Computed values

## zinc-blende ZnS(110), with one H2S for each top Zn, a third of them split into SH and H, surface S atom (bonded to H and Zn, and to Al of the adsorbate; donating an H bond to S; level with the adsorbate-free surface's top heavy atom; one of 2 alike) beside the adsorbed product of the step S-H* + AlMe3 → S-AlMe2* + CH4, coverage 0.82 per nm²
r2SCAN ΔSCF on r2SCAN+rVV10 geometries results
remark: its lab check passed, but had no case like this; the surface is metastable, as it has a lower form; the product may have lower forms
core-level S 2p3/2 binding energy (from the vacuum level of the adsorbate-free surface, calibrated to one measured line): 167.20 eV
core-level S 2p3/2 binding-energy shift (relative to the substrate's own line): 0.83 eV
initial-state part of the S 2p3/2 shift (relative to the substrate's own line): 0.09 eV
final-state (screening) part of the S 2p3/2 shift (relative to the substrate's own line): 0.74 eV